Calculated properties

Task: estimate the r2SCAN on r2SCAN+rVV10 geometries result for a surface Ru atom (bonded to O and 9 Ru, and to O of the adsorbate; 1.1 Å below the adsorbate-free surface's top heavy atom; one of 4 alike) beside reacted O3 (split into O (on Ru) and O2 (on Ru)) on Ru(0001)-(2×2) with 0.25 ML of O in hcp sites (adsorbate coverage of 0.99 per nm²) (remark: other products may be lower).
Answer: atoms-in-molecules (AIM) charge on Ru in the ground state 0.41 e, atoms-in-molecules (AIM) charge on Ru with the core vacancy present and its charge counted 0.08 e and peak-to-peak variation of the initial-state ruthenium 3d5/2 shift among like atoms 0.10 eV